First-principles data

scalar-relativistic Hartree-Fock predicts that an isolated pair of neutral Ti and Ge atoms (lowest electronic state found, head-on collision, by centre-of-mass energy) (remark: not checked against measurements) has a distance of closest approach (at 1000 eV) of 0.531 Å and a distance of closest approach (at 3000 eV) of 0.3694 Å.

scalar-relativistic PBE0 predicts that a pair of neutral Sb and Bi atoms in vacuum (collision: head-on, energy: CM frame, electronic state: lowest found) (remark: not checked against measurements) has a distance of closest approach (at 300 eV) of 1.050 Å, a distance of closest approach (at 1000 eV) of 0.787 Å and a distance of closest approach (at 3000 eV) of 0.576 Å.

scalar-relativistic Hartree-Fock predicts that a pair of neutral Zn and Pb atoms in vacuum (collision: head-on, energy: CM frame, electronic state: lowest found) (remark: not checked against measurements) has a distance of closest approach (at 300 eV) of 0.923 Å, a distance of closest approach (at 1000 eV) of 0.679 Å and a distance of closest approach (at 3000 eV) of 0.4998 Å.

scalar-relativistic ωB97M-V gives a pair of neutral Sn and Au atoms in vacuum (collision: head-on, energy: CM frame, electronic state: lowest found) (remark: not checked against measurements) a distance of closest approach (at 1000 eV) of 0.763 Å and a distance of closest approach (at 3000 eV) of 0.561 Å.

scalar-relativistic Hartree-Fock gives a pair of neutral F and Ga atoms in vacuum (collision: head-on, energy: CM frame, electronic state: lowest found) (remark: not checked against measurements) a distance of closest approach (at 1000 eV) of 0.4081 Å and a distance of closest approach (at 3000 eV) of 0.2652 Å.

scalar-relativistic Hartree-Fock gives a pair of neutral C and Re atoms in vacuum (collision: head-on, energy: CM frame, electronic state: lowest found) (remark: not checked against measurements) a distance of closest approach (at 300 eV) of 0.643 Å, a distance of closest approach (at 1000 eV) of 0.4412 Å and a distance of closest approach (at 3000 eV) of 0.2933 Å.

scalar-relativistic LDA gives a pair of neutral Cr and Pb atoms in vacuum (collision: head-on, energy: CM frame, electronic state: lowest found) (remark: not checked against measurements; lacks spin-orbit coupling, which matters here) a distance of closest approach (at 1 eV) of 1.974 Å, a distance of closest approach (at 3 eV) of 1.864 Å, a distance of closest approach (at 10 eV) of 1.668 Å, a distance of closest approach (at 30 eV) of 1.437 Å and a distance of closest approach (at 100 eV) of 1.152 Å.

scalar-relativistic MP2 gives a pair of neutral Zr and Nb atoms in vacuum (collision: head-on, energy: CM frame, electronic state: lowest found) (remark: not checked against measurements) a distance of closest approach (at 30 eV) of 1.354 Å, a distance of closest approach (at 100 eV) of 1.130 Å, a distance of closest approach (at 300 eV) of 0.905 Å and a distance of closest approach (at 1000 eV) of 0.656 Å.

scalar-relativistic MP2 predicts that a pair of neutral F and Co atoms in vacuum (collision: head-on, energy: CM frame, electronic state: lowest found) (remark: not checked against measurements) has a distance of closest approach (at 1000 eV) of 0.3933 Å and a distance of closest approach (at 3000 eV) of 0.2486 Å.

scalar-relativistic CCSD(T) predicts that a pair of neutral O and Zn atoms in vacuum (collision: head-on, energy: CM frame, electronic state: lowest found) (remark: not checked against measurements) has a distance of closest approach (at 1000 eV) of 0.3898 Å and a distance of closest approach (at 3000 eV) of 0.2463 Å.

scalar-relativistic PBE0 predicts that a pair of neutral Cl and Sc atoms in vacuum (collision: head-on, energy: CM frame, electronic state: lowest found) (remark: not checked against measurements) has a distance of closest approach (at 1 eV) of 1.658 Å, a distance of closest approach (at 3 eV) of 1.596 Å, a distance of closest approach (at 10 eV) of 1.449 Å, a distance of closest approach (at 30 eV) of 1.235 Å, a distance of closest approach (at 100 eV) of 0.945 Å and a distance of closest approach (at 300 eV) of 0.710 Å.

scalar-relativistic ωB97M-V predicts that a pair of neutral Mg and Si atoms in vacuum (collision: head-on, energy: CM frame, electronic state: lowest found) (remark: not checked against measurements) has a distance of closest approach (at 1 eV) of 1.953 Å, a distance of closest approach (at 3 eV) of 1.781 Å, a distance of closest approach (at 10 eV) of 1.486 Å, a distance of closest approach (at 30 eV) of 1.126 Å, a distance of closest approach (at 100 eV) of 0.809 Å and a distance of closest approach (at 300 eV) of 0.593 Å.